Computed values

With DFT (LDA), we obtain for KLaTi2O6 (P4/mmm) (+1.5% uniaxial strain along [100]) an energy relative to the unstrained cell of 2.244 meV/atom and a uniaxial stress, positive in tension of 4.366 GPa.
With PET-MAD-S 1.6 (machine-learned potential), we obtain for WIrO6 (P4/mmm) (+1% biaxial strain in the (100) plane, other dimensions held) an energy relative to the unstrained cell of 4.107 meV/atom and a mean in-plane stress, positive in tension of 4.833 GPa.